Computed values

A (010) slab of double perovskite IrSm2MgO6 (8.4 Å film) was studied in GGA-PBEsol, where its specific surface energy equals 1.48 J/m^2. Within MS0, the (010) surface of PtPd4Bi (C2/m) (8.5 Å film) (remark: doubtful: it includes the strain energy of another functional's geometry) is found to have a specific surface energy of 1.50 J/m^2. Within HSE06, a (100) slab of Pd2Sr2Ba (Cmc2_1) (4.5 Å film) (remark: doubtful: it includes the strain energy of another functional's geometry) is found to have a specific surface energy of 0.47 J/m^2. The (110) surface of ZnCN2 (I-42d) (12.4 Å film) was studied in HSE06, where its specific surface energy equals 0.34 J/m^2. A (100) slab of Ga2InAs2Sb (I-4m2) (10.5 Å film) was studied in r²SCAN, where its specific surface energy equals 0.59 J/m^2. Within r²SCAN, a (100) slab of Cu2SiS3 (Imm2) (10.9 Å film) is found to have a specific surface energy of 0.31 J/m^2. A (100) slab of FeSb2O6 (P4_2/mnm) (4.7 Å film) was studied in r²SCAN, where its specific surface energy equals 1.27 J/m^2. A (100) slab of GaPd2Mn (I4/mmm) (7.9 Å film) was studied in MACE-MPA-0 (machine-learned potential), where its specific surface energy equals 1.27 J/m^2. A (0001) slab of rhombohedral Ni3Se2 (14.2 Å film) was studied in MACE-MPA-0 (machine-learned potential), where its specific surface energy equals 1.00 J/m^2. A (100) slab of NiCo2TiSi2 (Pmn2_1) (7.2 Å film) was studied in HSE06 (remark: doubtful: it includes the strain energy of another functional's geometry), where its specific surface energy equals 2.40 J/m^2. Within r2SCAN+D3(BJ)-ATM, a (110) slab of Mo3Nb5 (P4/mmm) (6.8 Å film) (remark: doubtful: it includes the strain energy of another functional's geometry) is found to have a specific surface energy of 2.93 J/m^2. Within GGA-PBEsol, a (110) slab of InAuHf (I4/mmm) (7.2 Å film) is found to have a specific surface energy of 1.26 J/m^2. A (010) slab of Ca2SrTe3 (Immm) (9.6 Å film) was studied in HSE06, where its specific surface energy equals 0.30 J/m^2. Within r²SCAN, a (110) slab of GaIrTiMg (F-43m) (6.6 Å film) is found to have a specific surface energy of 1.72 J/m^2. Within GGA-PBEsol, a (110) slab of Au8Pd (I4/mmm) (6.1 Å film) is found to have a specific surface energy of 1.23 J/m^2. Within HSE12, a (100) slab of Sn6Cu4AuCo (C2/m) (18.7 Å film) (remark: doubtful: it includes the strain energy of another functional's geometry) is found to have a specific surface energy of 1.00 J/m^2. Within PET-OMat-S (machine-learned potential), a (0001) slab of Ni3Mn (P6_3/mmc) (6.1 Å film) is found to have a specific surface energy of 1.98 J/m^2. Within r²SCAN, the (100) surface of CdZn2S3 (Imm2) (3.9 Å film) is found to have a specific surface energy of 0.41 J/m^2. The (10-11) surface of BaBi2O6 (P-31m) (11.1 Å film) was studied in GGA-PBEsol, where its specific surface energy equals 0.67 J/m^2. A (11-20) slab of SnPdSe2 (R-3m) (3.9 Å film) was studied in GGA-PBEsol, where its specific surface energy equals 0.39 J/m^2. Within GGA-PBEsol, a (001) slab of Nb2TaSi6 (C222) (6.6 Å film) is found to have a specific surface energy of 2.48 J/m^2. A (100) slab of Li2RbF3 (I4/mmm) (9.6 Å film) was studied in WC (remark: doubtful: it includes the strain energy of another functional's geometry), where its specific surface energy equals 0.40 J/m^2. A (100) slab of Rh2CaGeP (I4mm) (8.0 Å film) was studied in SevenNet-0 (machine-learned potential), where its specific surface energy equals 1.01 J/m^2. Within MACE-MPA-0 (machine-learned potential), the (100) surface of K2TlPO4 (Imm2) (11.3 Å film) is found to have a specific surface energy of 0.34 J/m^2. A (11-20) slab of In3Ag (P-6m2) (4.8 Å film) was studied in GGA-PBEsol, where its specific surface energy equals 0.57 J/m^2. Within PET-OMat-S (machine-learned potential), a (11-20) slab of WNb3C4 (R-3m) (7.8 Å film) is found to have a specific surface energy of 2.48 J/m^2. Within GGA-PBEsol, a (010) slab of La6C2N (C2/m) (7.3 Å film) is found to have a specific surface energy of 0.88 J/m^2. The (0001) surface of Co2PtNi3 (R-3m) (6.2 Å film) was studied in HSE06 (remark: doubtful: it includes the strain energy of another functional's geometry), where its specific surface energy equals 1.14 J/m^2. Within HSE06, a (001) slab of Au9Mg2 (C2/m) (18.7 Å film) (remark: doubtful: it includes the strain energy of another functional's geometry) is found to have a specific surface energy of 1.07 J/m^2. A (11-20) slab of NaK4At5 (R-3m) (5.0 Å film) was studied in HSE06, where its specific surface energy equals 0.13 J/m^2. A (110) slab of GaNiPtRh (F-43m) (8.4 Å film) was studied in LDA (remark: doubtful: it includes the strain energy of another functional's geometry), where its specific surface energy equals 2.00 J/m^2. A (10-10) slab of ZnMn2O6 (P-31m) (12.4 Å film) was studied in GGA-PBEsol, where its specific surface energy equals 0.33 J/m^2.